[DFT-PBEsol] tetragonal MgAg2SiS4 [No. 82]: theoretical largest energy gap near the Fermi level = 1.728 eV, theoretical energy gap between occupied and unoccupied states = 1.728 eV